Simulation summary

Within HSE06 hybrid DFT, Ta on W's site beside O on Se's site in free-standing monolayer 2H-WSe2 is found to have a stable defect charge q (E_F = midgap) of -1 e, a maximum stable charge state of 0.00 e and a lowest thermodynamically stable charge state of -1 e.
A surface O atom (bonded to 3 Al; accepting an H bond from O; 2.9 Å below the adsorbate-free surface's top heavy atom) beside reacted SiHCl3 (split into Cl2H2OSi (with OH from the slab, with no bond to the surface) and Cl (on Al)) on amorphous Al2O3 with 7.2 OH per nm² (coverage 0.90 per nm²) was studied in r2SCAN ΔSCF on r2SCAN+rVV10 geometries (remark: its lab check passed, but had no case like this; one small patch, and a learned potential made the glass; the surface is metastable, as it has a lower form; other products may be lower), where its O 1s core-level binding energy (CLBE, from the surface's pre-adsorption vacuum level, aligned to one measured peak) equals 535.77 eV, its O 1s core-level shift with respect to the substrate line equals -0.26 eV, its ΔBE_initial(O 1s) vs. substrate peak equals -0.32 eV and its O 1s final-state shift vs. the substrate line equals 0.06 eV.
An ordered monolayer of the thiol C8H18S (R-SH → RS* + H*, R = octyl, H* on a surface anion) on bare rutile SnO2(110) (grafting density 4.66 molecules/nm², 2 per simulation cell) was studied in rev-vdW-DF2 (remark: sensitive to the slab's thickness; the slab's gap closes, so charge may pass between its sides), where its total number of gauche linkages in the tails equals 0 per cell, its average number of bonds formed with the substrate equals 1 per molecule and its average distance from the adsorbate's S to the surface Sn atoms it is bonded to equals 2.56 angstrom.
Within HSE06-D3(BJ)//r2SCAN+rVV10 with a CCSD(T) cluster correction, the etch step (*O)4Si + HF(g) + H2O(g) → (*O)3SiF + *OH + H2O(g) (HF breaking the Si-O back bond, with H2O as the proton's relay) on bare α-quartz SiO2(0001), closed by siloxane bridges (lateral cell size: 1.44 nm²) (remark: not checked against measurements) is found to have a simultaneous adsorption energy of both reactant molecules (below zero when bound) of -0.70 eV.
Within r2SCAN+rVV10//rev-vdW-DF2, SiBrCl2* → SiBrCl* + Cl* on Si-terminated TiSi(210) (b < c < a) (remark: not checked against measurements) is found to have a surface reaction energy ΔE, each adsorbate in its own cell of -0.07 eV.
Within HSE06 (partly with r2SCAN force constants) + T-matrix and Boltzmann transport, Mn on In's site in zinc-blende InP in F-43m (charge -1, 5 unpaired electrons, no free-carrier scattering, 1e20 defects/cm³) (remark: the same calculation in r2SCAN missed its lab check on dopants that give free carriers; the defect's scattering is probably a little low; leaves out scattering by the defect's spin or reorientation; the change in the bonds probably reaches beyond the atoms calculated) is found to have a κ_lat at 300 K with the defect modeled as a pure force-constant perturbation of 50.8 W m⁻¹ K⁻¹.
Within DD-r2SCAN, the Pd_Ga defect in wurtzite gallium nitride (N↑ − N↓ equivalent to 2 μB at q = +1 and 3 μB at q = 0) is found to have a ΔQ (+1/0) of 1.25 amu^½ Å and a maximum displacement of any atom between the q = +1 and q = 0 geometries of 0.15 angstrom.
An O atom (bonded to 3 Al at 1.77 to 1.87 Å; 4.7 Å into the amorphous Al2O3 from the electrode's outer plane) in a stack of amorphous Al2O3 sandwiched between Mo(110) electrodes with 6.2 additional O atoms/nm² was studied in r2SCAN meta-GGA (remark: one small model of the interface; the stack has a lower, rebuilt form), where its ground-state net Bader charge on the oxygen atom equals -1.72 e and its on-site electron population difference, core-hole state minus ground state, in bands within ~1 eV of E_F equals 0.00.